Task: estimate the HSE06 result for FeP (space group I41md).
Answer: DOS within ~0.2 eV of E_F 0.259 states/eV per atom, spin polarisation near the Fermi level -15.04 % and maximum local spin moment 1.945 μ_B
In experiments on FeP (Pnma), the ordered moment is 0.37 μB (for Fe, 4.2 K, Fe II site).

Task: estimate the OFR2 result for AuIn2SnBi (space group P3m1).
Answer: DOS within ~0.2 eV of E_F 0.477 states/eV per atom

Q: What does PBEsol give for B4N2PAs (space group R3m) (uniaxial strain ∥ [11-20]: +2.4%)?
A: The DOS within ~0.2 eV of E_F is 0.036 states/eV per atom, the E(ε) − E(0) is 4.603 meV/atom and the uniaxial stress σ (positive in tension) is 6.816 GPa.

Task: estimate the HISS result for FePb (space group P6/mmm).
Answer: DOS within ~0.2 eV of E_F 0.306 states/eV per atom, spin polarisation near the Fermi level 2.99 % and maximum local spin moment 3.167 μ_B

Q: What does SOGGA give for ordered Si2.5Ge1.5C (space group Cm)?
A: The DOS within ~0.2 eV of E_F is 0.103 states/eV per atom.

Task: estimate the LDA result for ZrTaC (space group R3m) (using the TiTaC cell parameters).
Answer: DOS within ~0.2 eV of E_F 0.587 states/eV per atom and average electron speed at the Fermi level 4.370 10⁵ m/s

Q: What does r²SCAN give for NiAuTe (space group P4/nmm)?
A: The DOS within ~0.2 eV of E_F is 0.480 states/eV per atom, the Drude plasma energy ħω_p averaged over directions is 4.755 eV, the ab-plane unscreened plasma frequency is 4.793 eV, the c-axis unscreened plasma energy is 4.676 eV, the direction-averaged ρλ is 13.35 10⁻¹⁶ Ω m² and the ρλ perpendicular to the c-axis is 13.04 10⁻¹⁶ Ω m².

Task: estimate the OFR2 result for Zr2NiAs4 (space group P-4m2).
Answer: DOS within ~0.2 eV of E_F 0.304 states/eV per atom